Simulation summary

crystal  case  method  remark  result
baddeleyite-type hafnia  niobium incorporated on the hafnium sublattice adjacent to calcium incorporated on the hafnium sublattice (Nb_{Hf}–Ca_{Hf}), charge 0, spin 1/2, about C1 symmetry, nucleus: Hf with 7 O at 2.04 to 2.20 Å, 2.09 Å from the atom with the most spin  r2SCAN on HSE06 geometries  this charge is never the stable one  net spin within the atom's Voronoi cell -0.018 electrons
3C-silicon carbide  hydrogen interstitial adjacent to a carbon-on-silicon antisite defect (H_{i}–C_{Si}), 3C polytype, charge 0, spin 1/2, about C3v symmetry, nucleus: Si with 4 C at 1.88 to 1.90 Å, 2.63 Å from the atom with the most spin, mean of 3 alike  hybrid DFT (HSE06)  -  net spin within the atom's Voronoi cell 0.031 electrons; l = 0 projected spin population in the atom's PAW sphere 0.005 electrons; local p-channel spin population (PAW-sphere projection) 0.006 electrons; atomic d spin population ρ_d (PAW sphere) 0.007 electrons